DFT results

PBE run on CsRbPtI6 [F-43m, #216] (remark: doubtful: the gap is so narrow that the bands may be inverted) finished: mean electron effective mass = 0.32 electron masses
PBEsol+D3(BJ) run on 1T-tin diselenide finished: mean electron effective mass = 0.30 electron masses [lab value: electron mass = 0.4 m_e (single crystal, effective mass, n-type, uncertainty 0.2)]
PBE+D3(BJ) run on WSSe [R3m, #160] finished: mean electron effective mass = 0.51 electron masses
PBEsol run on NaLi3H8N4 [C2, #5] finished: mean electron effective mass = 0.52 electron masses
PBEsol run on LuYO3 [C2/m] (remark: doubtful) finished: mean electron effective mass = 0.46 electron masses
PBEsol run on InGa4P5 [R3m, #160] finished: mean electron effective mass = 0.13 electron masses
r²SCAN+D3(BJ) run on Hf2SnS6 [C2/m, #12], 2D sheet, layer number N = 1 finished: mean electron effective mass = 0.47 electron masses
LDA run on Sr2HfZrS2O4 [I4/m, #87] finished: mean electron effective mass = 0.57 electron masses
PBE+D3(BJ) run on Sn4Se5S3 [Cm, #8], 2D sheet, layer number N = 1 (remark: doubtful) finished: mean electron effective mass = 0.34 electron masses
LDA run on WMoS2Se2 [Cm, #8], 2D sheet, 3-layer (remark: doubtful) finished: mean electron effective mass = 0.48 electron masses
PBE run on Mg2Zn3CdO6 [Cm] finished: mean electron effective mass = 0.21 electron masses
PBEsol run on Ga3AlAs3Sb [Cm] finished: mean electron effective mass = 0.04 electron masses
r2SCAN run on Ba2HfZrS6 [P21/c, #14] finished: mean electron effective mass = 0.32 electron masses
PBEsol run on Ga5PAs4 [R3m, #160] finished: mean electron effective mass = 0.04 electron masses
PBEsol+D3(BJ) run on Ga4SeS3 [Cm, #8], 2D sheet, 3-layer finished: mean electron effective mass = 0.18 electron masses
r2SCAN run on KNaSbNbO6 [F-43m, #216] finished: mean electron effective mass = 0.34 electron masses